DFT results

1. Mo3S8W (space group P-6m2, no. 187), temperature: 300 K: r2SCAN+rVV10 median free path (heat carriers) 220 nm, median speed (heat carriers) 3.4 km/s, median lifetime (heat carriers) 49 ps
2. K2S7Sb4 (space group C2/c, no. 15), temperature: 300 K: r2SCAN+rVV10 median free path (heat carriers) 13 nm, median speed (heat carriers) 1.4 km/s, median lifetime (heat carriers) 8.2 ps
3. scandium oxysulfide (space group P6_3/mmc, no. 194), temperature: 300 K: DFT (r2SCAN) median free path (heat carriers) 19 nm, median speed (heat carriers) 3.9 km/s, median lifetime (heat carriers) 5.0 ps
4. MgZnPdO4 (space group Imma), at 600 K: DFT (r2SCAN) median free path (heat carriers) 70 nm, median speed (heat carriers) 3.5 km/s, median lifetime (heat carriers) 15 ps
5. epsilon-NiIn (space group P6/mmm), at 600 K: DFT (r2SCAN) median free path (heat carriers) 7.0 nm, median speed (heat carriers) 2.1 km/s, median lifetime (heat carriers) 3.5 ps
6. cristobalite-type germanium dioxide (space group P4_12_12, no. 92), temperature: 300 K: DFT (r2SCAN) median free path (heat carriers) 16 nm, median speed (heat carriers) 2.8 km/s, median lifetime (heat carriers) 6.4 ps
7. AlHSiSr (space group P3m1, no. 156), temperature: 600 K: DFT (r2SCAN) median free path (heat carriers) 14 nm, median speed (heat carriers) 3.0 km/s, median lifetime (heat carriers) 5.2 ps
8. As2Ba2Zn (space group Ibam, no. 72), temperature: 300 K: r2SCAN+rVV10 median free path (heat carriers) 23 nm, median speed (heat carriers) 1.8 km/s, median lifetime (heat carriers) 10 ps